DFT results

At the r2SCAN level, SrAg4In8 [I4/mmm, #139] shows a Bader volume averaged over Sr sites of 20.9 Å³, a Bader volume averaged over Ag sites of 21.1 Å³ and a Bader volume averaged over In sites of 24.3 Å³.